crystal  symmetry  case  theory  remark  mean electron mass [electron masses]
C8H5FN2O6  P-1, No. 2  -  r2SCAN+D3(BJ)  doubtful  9.15
Cu4InGaAl2S8  Amm2  +2% uniaxial strain along [100]  GLLB-SC  -  0.23